## O vacancy near the interface of nitrided SiO2 on 4H-SiC(11-20), a-SiO2 side, 2.0 Å from interface 1, site with 2 Si nearest neighbors
TASK results
remark: one site in one model; the same calculation in HSE06 missed its lab check
effective correlation energy U (charge +1): -1.25 eV